First-principles data

When Ti15Ga5Sn4 (space group Ima2) is calculated with r²SCAN, the G is 68 GPa and the Young's modulus E is 171 GPa. When RbHf3TiN5 (space group #156) is calculated with r²SCAN, the G is 94 GPa and the Young's modulus E is 237 GPa. When AgRh2Se4 (space group Fd-3m) is calculated with r2SCAN+rVV10, the G is 13 GPa and the Young's modulus E is 38 GPa. We ran r²SCAN on ZnRe2N4 (space group #58) and found that its G is 86 GPa and its Young's modulus E is 222 GPa. We ran GGA-PBEsol on CeFe2P2 (space group I4/mmm) and found that its G is 91 GPa and its Young's modulus E is 222 GPa. When K3Ba2TaO6 (space group #12) is calculated with r2SCAN+rVV10, the G is 32 GPa and the Young's modulus E is 83 GPa. When Rb2Na3InO4 (space group #58) is calculated with r2SCAN+rVV10, the G is 25 GPa and the Young's modulus E is 65 GPa. When La3BiO6 (space group #148) is calculated with r2SCAN+rVV10, the G is 40 GPa and the Young's modulus E is 108 GPa. When Mn2GeSi (space group #4) is calculated with r²SCAN, the G is 92 GPa and the Young's modulus E is 227 GPa. When OsAs2Se (space group #1) is calculated with r²SCAN, the G is 92 GPa and the Young's modulus E is 223 GPa. When Ti2Sn2WMoO14 (space group #2) is calculated with r2SCAN+rVV10, the G is 50 GPa and the Young's modulus E is 130 GPa. We ran r²SCAN on LiGdMg6Ga8Al8O32 (space group P1) and found that its G is 107 GPa and its Young's modulus E is 271 GPa. As measured, CoO (Fm-3m) has a shear modulus of 72 GPa (polycrystal, 298 K). As measured, CoO (cubic, Fm-3m) has a Young's modulus of 186 GPa (293 K, polycrystal average from single-crystal data). We ran r2SCAN+U on zinc-blende cobalt monoxide and found that its G is 37 GPa and its Young's modulus E is 102 GPa. When Cs2Ag3Cu3Ge8Si6S24 (space group #146) is calculated with r2SCAN+rVV10, the G is 14 GPa and the Young's modulus E is 37 GPa. When Rb3NbTeS3 (space group #1) is calculated with r2SCAN+rVV10, the G is 8 GPa and the Young's modulus E is 20 GPa. We ran r²SCAN on BaTeS3 (space group #62) and found that its G is 15 GPa and its Young's modulus E is 37 GPa.